one-shot HSE06 on r2SCAN+rVV10 orbitals and geometries predicts that an isolated slab with 5 metal-atom layers built from bulk P21/c Hf0.5Zr0.5O2 in the (-111) orientation (Hf/Zr alternating plane by plane, ε_xx = ε_yy = +3%, unpassivated) (remark: this method missed its lab check; the k-mesh can miss a band edge) has an ionisation energy (from the bulk band edge, mean of both faces) of 7.75 eV.
r2SCAN+rVV10 predicts that a free-standing (111) slab of cubic (Fm-3m) HfO2 with 5 cation layers (at -3% biaxial strain, bare, held to its symmetry) (remark: not checked against measurements; keeps its phase only while its symmetry is held; the k-mesh can miss a band edge) has an ionisation energy (mean of both faces) of 7.54 eV, an electron affinity (mean of both faces) of 2.94 eV and a theoretical band gap (counting any surface states) of 4.59 eV.
HSE06 on r2SCAN+rVV10 geometries gives a freestanding ZrO2 membrane with (100) faces and 8 cation layers, derived from the tetragonal P42/nmc polymorph (1 O replaced with 1 NH per face per 37 Å² surface unit cell, indices based on a 3.6 × 3.6 × 5.2 Å unit cell) (remark: this method missed its lab check; it may have no barrier to the lower form; sensitive to the arrangement of H; only metastable; the k-mesh can miss a band edge) an ionisation energy (from the bulk band edge, mean of both faces) of 7.17 eV.
one-shot HSE06 on r2SCAN+rVV10 orbitals and geometries predicts that a free-standing (100) film of 8 cation layers cut from anatase (I41/amd) TiO2 (2×1 cell, with 2 H2O taken up on each face per 72 Å² cell) (remark: not checked against measurements; sensitive to the arrangement of H; the k-mesh can miss a band edge) has an ionisation energy (mean of both faces) of 7.79 eV.